Compound; Space group; Case; Functional; Remark; Result
fourth transition state in the aqueous cleavage of the Si-N bond of SiF3-N(SiH3)2 (a cluster model of silicon nitride) by F⁻; -; "3 further explicit waters, etchant at 1 mol/L, associative path; at this point: Si-N breaks"; ωB97M-V/SMD//B3LYP-D4; -; "Si-N Wiberg bond order (bond to the leaving group) 0.09; intrinsic atomic orbital charge on the central Si 2.02 e; intrinsic atomic orbital charge on the leaving N -1.17 e"
non-crystalline Al2O3 with 7.2 surface OH groups per square nanometer; -; "reaction [C4H9O3P]H* + Hf(NMe2)4 → [C4H9O3P]Hf(NMe2)3* + HNMe2 (Hf(NMe2)4 = tetrakis(dimethylamido)hafnium) at a full inhibitor layer of butylphosphonic acid (bound by BuPO3H2 + OH* → PC4H10O3* + H2O; 5.4 per nm²), less one molecule per cell,, 1.11 nm² supercell, gas pressure 10 Pa"; transition-state theory on ωB97M-V//r²SCAN+rVV10; "not checked against measurements; an upper limit; one patch of a glass that a learned potential made; the reference layer relaxed to a lower form; the slab has a lower form; with estimated vibrations"; "log10 of the net rate per site in s⁻¹, ignoring competing reactions (150 °C) 4.1; log10 of the net rate per site in s⁻¹, ignoring competing reactions (250 °C) 4.1; log10 of the net rate per site in s⁻¹, ignoring competing reactions (350 °C) 4.0"
wurtzite AlN with Sr on 4.17% of the cation sites and Ge on 4.17% of the cation sites; -; stress-free, one quasi-random Al44Sr2Ge2N48 cell; r²SCAN+rVV10; -; "mean Born effective charge of Al (perpendicular to c) 2.55 e; mean Born effective charge of Al (along c) 2.70 e; mean Born effective charge of Sr (perpendicular to c) 2.32 e; mean Born effective charge of Sr (along c) 2.30 e; mean Born effective charge of Ge (perpendicular to c) 3.01 e; mean Born effective charge of Ge (along c) 3.21 e"
diamond cubic Si; Fd-3m, cubic; S_{Si} center, net magnetization 1 μB (q = +1), 0 μB (q = 0); HSE06 + one-dimensional multiphonon theory; "from an extrapolated curve; other routes probably dominate; such values missed their lab check badly, and real capture can be far faster"; "direct multiphonon capture cross-section at 300 K (electron capture at charge +1) 1e-16 cm²; direct multiphonon capture cross-section at 150 K (electron capture at charge +1) 7.4e-17 cm²; direct multiphonon capture cross-section at 450 K (electron capture at charge +1) 1.8e-16 cm²; direct multiphonon capture coefficient at 300 K (electron capture at charge +1) 2.1e-09 cm³/s; activation energy of the capture cross-section near 300 K (electron capture at charge +1) 0.03 eV"
A-La2O3; -; Zr_{La} center, total magnetic moment 0 μB for q = +1 and 1 μB for q = 0, metastable configuration at q = +1; hybrid DFT (HSE06); "from an extrapolated curve; such values missed their lab check"; "relaxation energy (charge 0, from the geometry of charge +1) 0.98 eV; Huang Rhys factor (charge 0, from the geometry of charge +1) 30"
clean Mo(110) surface; -; "surface Mo atom (bonded to 10 Mo, and to N of the adsorbate; 0.1 Å above the adsorbate-free surface's top heavy atom; one of 3 alike) beside adsorbed atomic N, surface concentration Γ = 0.89 nm⁻²"; r²SCAN ΔSCF on r²SCAN+rVV10 geometries; -; "core-level Mo 3d5/2 binding energy (from the Fermi level, calibrated to one measured line) 227.96 eV; core-level Mo 3d5/2 binding-energy shift (relative to the substrate's own line) 0.06 eV; initial-state part of the Mo 3d5/2 shift (relative to the substrate's own line) 0.13 eV; final-state (screening) part of the Mo 3d5/2 shift (relative to the substrate's own line) -0.07 eV"
the aqueous cleavage of the Si-N bond of Si(SiH3)(NH2)2-NHSiH3 (a cluster model of silicon-rich nitride) by water (helped by H3PO4); -; 3 further explicit waters, etchant at 1 mol/L, associative path; r²SCAN-D4/SMD//B3LYP-D4; "this method missed its lab check; in ωB97M-V/SMD it lies below a neighboring minimum, so is no barrier from that side"; Gibbs energy of the fourth transition state relative to the separated reactants (H transfer, 25 °C) -38.0 kJ/mol
amorphous In-Ga-Zn oxide (In:Ga:Zn = 2:1:2); -; "Zn atom (neighbours O at 1.93, 2.01 and 2.03 Å; H at 1.67 Å; nearest metal Zn at 2.74 Å; 1.67 Å from the defect) at an O vacancy holding one H (charge +1; as H on metal; the missing O was bonded to 1 In, 1 Ga and 2 Zn; nearest metals Zn at 2.0 Å, Zn at 2.0 Å, Ga at 2.2 Å, In at 2.9 Å and Zn at 3.1 Å)"; DFT (r2SCAN); "such values missed their lab check; a learned potential made the glass; includes a lasting rearrangement of the glass"; "quadrupole coupling C_Q of ⁶⁷Zn 23.0 MHz; field-gradient asymmetry η 0.34"
Zr2Si; I4/mcm; -; r²SCAN+SOC; not checked against measurements; "squared Drude plasma energy (along a) 7.78 eV²; squared Drude plasma energy (along c) 22.0 eV²"
β-Si3N4(0001) with 6.0 OH and 6.0 NH per nm²; -; reaction O-H* + Mo(NtBu)2(NMe2)2 → O-Mo(NtBu)(NHtBu)(NMe2)2* (Mo(NtBu)2(NMe2)2 = bis(tert-butylimido)bis(dimethylamido)molybdenum), 1.50 nm² cell, gas at 10 Pa; transition-state theory on optB88-vdW//r²SCAN+rVV10; "r2SCAN+rVV10 missed its lab check on sticking probabilities; a lower path may exist; the product can fall back, so it assumes a further step that takes 1 s; the slab has a lower form; with estimated vibrations"; "log10 of the net rate per site in s⁻¹, ignoring competing reactions (150 °C) -1.9; log10 of the net rate per site in s⁻¹, ignoring competing reactions (250 °C) -4.9; log10 of the net rate per site in s⁻¹, ignoring competing reactions (350 °C) -7.0; log10 of the net rate per site in s⁻¹, ignoring competing reactions (450 °C) -8.5"
bare W(110); -; "trimethylaluminium adsorbed on a full inhibitor layer of (dimethylamino)trimethylsilane (bound by SiMe3(NMe2) → SiC5H14N* + ½ H2; 2.0 per nm²), 1.48 nm² cell"; optB88-vdW//r²SCAN+rVV10; not checked against measurements; molecular adsorption energy (negative if bound) -0.57 eV
one V atom on free-standing single-layer h-BN with a tetravacancy (one N and its three neighbours) where O replaces each of the 6 rim atoms; -; at its adsorption site; r²SCAN+rVV10; this method missed its lab check; distance from the sheet's mid-plane 1.66 Å
AlMe3 adsorbed on Ge(100)-(2×1), with one OH and one H on each dimer, and every OH on the same side of the row; -; non-dissociative adsorption, θ = 0.78 nm⁻²; rev-vdW-DF2//r²SCAN+rVV10; "not checked against measurements; counts from the monomer, though the vapour can be largely dimers; at best metastable, as a reacted form is lower in r2SCAN+rVV10"; adsorption energy (negative if bound) -1.36 eV
L12 PtCu3; -; orientation-averaged, single crystal, diffuse surface scattering (p = 0); r²SCAN+SOC + a Boltzmann size-effect model; "not checked against measurements; its bulk resistivity comes from a calculation that missed its lab check"; "thin-film resistivity at 295 K (5 nm thick) 12.5 μΩ cm; thin-film resistivity at 295 K (10 nm thick) 8.60 μΩ cm; thin-film resistivity at 295 K (20 nm thick) 6.40 μΩ cm; thin-film resistivity at 295 K (50 nm thick) 4.96 μΩ cm"
F⁻-mediated splitting of Si(OSiH3)2F-OSiH3 (SiO2 model cluster) at its Si–O bond under aqueous conditions; -; 3 added explicit waters, c(etchant) = 1 mol/L, along the associative path; DLPNO-CCSD(T)/CBS//B3LYP-D4 plus ωB97M-V/SMD solvation; this method missed its lab check; "Gibbs energy of the reactant complex relative to the separated reactants (25 °C) 28.0 kJ/mol; Gibbs energy of the first transition state relative to the separated reactants (Si-F forms, 25 °C) 41.8 kJ/mol; Gibbs energy of the first intermediate relative to the separated reactants (adduct, 25 °C) 9.0 kJ/mol; Gibbs energy of the second transition state relative to the separated reactants (Si-O forms, 25 °C) 45.7 kJ/mol; Gibbs energy of the second intermediate relative to the separated reactants (adduct, 25 °C) 48.8 kJ/mol; Gibbs energy of the third transition state relative to the separated reactants (3 H transfers, 25 °C) 100.3 kJ/mol"
Pt_Pd substitutional impurity in unsupported 2D penta-PdS2; -; -; hybrid DFT (HSE06); "a hybrid suits the metal reservoir poorly; not checked against measurements"; formation energy when neutral (from fcc Pt and fcc Pd) -0.15 eV
clean Cu(111) surface; -; "RuO4 adsorbed on a full inhibitor layer of aniline (bound by aniline → C6H6N* + ½ H2; 5.4 per nm²), 1.48 nm² supercell, gas pressure 10 Pa"; transition-state theory on rev-vdW-DF2//r²SCAN+rVV10; "not checked against measurements; with estimated vibrations"; log10 of the equilibrium fractional coverage by the intact molecule, ignoring reactions (250 °C) -7.0
the gas-phase dissociation Ir(EtCp)(C2H4) → Ir(EtCp) + C2H4; -; -; ωB97M-V//ωB97X-D3(BJ); not checked against measurements; bond dissociation energy at 0 K 2.94 eV
HfI4 on clean anatase TiO2(101); -; non-dissociative adsorption, θ = 0.86 nm⁻²; r²SCAN+rVV10; -; "shortest bond from adsorbate I to surface Ti 2.82 Å; shortest bond from adsorbate Hf to surface O 2.07 Å; largest change in Hf-I bond length on adsorption 0.283 Å"
non-crystalline SiO2 with 4.1 surface OH groups per square nanometer; -; "reaction O-H* + Ru(acac)3 → O-Ru(acac)2* + Hacac (Ru(acac)3 = tris(acetylacetonato)ruthenium) at a full inhibitor layer of bis(dimethylamino)dimethylsilane (bound by SiMe2(NMe2)2 + H* → SiC4H12N* + C2H7N; 2.1 per nm²), 1.45 nm² supercell, gas pressure 10 Pa"; transition-state theory on r²SCAN+rVV10; "not checked against measurements; crowded by its periodic images; one patch of a glass that a learned potential made; the slab has a lower form; with estimated vibrations"; "log10 of the net rate per site in s⁻¹, ignoring competing reactions (150 °C) -32.5; log10 of the net rate per site in s⁻¹, ignoring competing reactions (250 °C) -27.3; log10 of the net rate per site in s⁻¹, ignoring competing reactions (350 °C) -23.7"
solid Si5H8Cl4 (SMILES Cl[SiH2][Si]([SiH2]Cl)([SiH2]Cl)[SiH2]Cl); -; crystalline molecular solid, I-4 symmetry, primitive-cell Z = 1; rev-vdW-DF2; -; "density 1.684 g/cm³; lattice constant a 9.078 Å; lattice constant c 6.946 Å; lowest optical phonon wavenumber at Γ 55 cm-1"
a-InGaO (In:Ga = 1:2); -; "O atom (bonded to 2 In and 1 Ga; 2.72 Å from the defect) at interstitial H (charge -1; as H on metal; nearest metals In at 1.8 Å, Ga at 2.1 Å, Ga at 3.1 Å, Ga at 3.4 Å and Ga at 3.7 Å)"; LAK on r²SCAN geometries; "such values missed their lab check; a learned potential made the glass; usually not the lowest form at this charge"; quadrupole coupling C_Q of ¹⁷O 6.42 MHz
the gas-phase reaction Hf(CH3)2Cp2 + cyclo[OSiH2OSiH2] → Hf(OSiH2OSiH2CH3)(CH3)Cp2; -; "second reactant: a molecular model of a siloxane ring of two Si; surface modeled: silica"; PBE0-D3(BJ)//ωB97X-D3(BJ); not checked against measurements; reaction enthalpy at 298 K -218.5 kJ/mol
oxygen vacancy in amorphous In–Ga–Zn–O (In:Ga:Zn = 2:1:3); -; realization no. 7 of the 162-atom cell, electron chemical potential at the CBM, atomic reference ½O2; hybrid DFT (HSE06); "a learned potential made the glass; not checked against measurements"; lowest formation energy plus long-range migration barrier (charge +2) 3.64 eV
pre-reaction complex of the gas-phase ligand exchange Pt(CH2CHCH2)2 + Al(CH3)3 → Pt(CH2CHCH2)(CH3) + Al(CH2CHCH2)(CH3)2; -; singlet spin state; ωB97X-D3(BJ); -; "Al-C distance (bond that the reaction forms) 3.29 Å; Al-C Mayer bond order (bond that the reaction forms) 0.03"
pseudomorphic Co on Re(0001); -; -; r²SCAN+rVV10; -; biaxial misfit strain (positive if stretched) (against its own hcp (0001)) 11.7 %
bare Ru(0001); -; "C atom (in CH3O2S; bonded to 3 H and S) of reacted MeSO3H (split into CH3O2S (on Ru) and OH (on Ru)), coverage 0.99 per nm²"; r²SCAN on r²SCAN+rVV10 geometries; other products may be lower; "Bader charge of C (ground state) -0.19 e; Bader charge of C (with the core hole, counting its charge) -1.17 e; adsorbate's gain of Bader electrons with the core hole (which overstates the charge transfer) 0.62"
ferroelectric LiNbO3; R3c, rhombohedral; H_{i} center; DFT (r2SCAN); a lower state may be missing; "unpaired electrons (charge +1) 0.0; unpaired electrons (charge 0) 1; unpaired electrons (charge -1) 0.0"
solid Ga(dmae)2Cl; -; molecular crystal, space group Pna21, 4 formula units per primitive cell, an ordered model of a disordered crystal; r²SCAN+rVV10//rev-vdW-DF2; "the same calculation in rev-vdW-DF2 missed its lab check on differences between like compounds; melting and decomposition are ignored"; "log10 of the vapor pressure in Pa (25 °C) -3.1; log10 of the vapor pressure in Pa (75 °C) -0.4; log10 of the vapor pressure in Pa (125 °C) 1.6; log10 of the vapor pressure in Pa (175 °C) 3.2; sublimation temperature at a vapor pressure of 1 Torr 413 K"
substitutional Sn at the Co site 0.7 Å below the Si-terminated CoSi2(111) surface; -; off-site relaxation of Sn; RPBE on rescaled rev-vdW-DF2 geometries; "the same calculation in rev-vdW-DF2 missed its lab check on pure metals; the thin clean slab is slightly more stable with its upper planes slid"; substitution energy (Sn taken from solid α-Sn, Co returned to ferromagnetic solid Co) 1.27 eV
cubic BN; -; Si_{B} center, q = +1, n_def = 1 × 10²⁰ cm⁻³, no scattering by free carriers; HSE06 (partly with r²SCAN force constants) + T-matrix and Boltzmann transport; "the same calculation in r2SCAN missed its lab check on dopants that give free carriers; the defect's scattering is probably a little low"; "reduction of the lattice thermal conductivity at 300 K 39 %; added thermal resistivity at 300 K 0.71 m K/kW"
(Al, V) co-doped TiO2 in the α-PbO2 structure (1 Al and 1 V on Ti sites per 16 f.u.); -; lowest-energy config. found, stress σ = 0; HSE06 on r²SCAN+rVV10 geometries; "the same calculation in r2SCAN+rVV10 missed its lab check; these methods wrongly put other TiO2 phases below rutile; the α-PbO2-type cell's phonons weren't tested"; energy relative to the rutile phase -7.8 meV per formula unit